DFT results

At the DFT (LDA) level, Mn2CP2O2 (C2/m, #12) shows a magnetic moment of 0.00 μB/atom.
According to DFT-PBEsol, AlB2N2Sb (Imm2, #44) has a formation enthalpy of -0.39 eV/atom.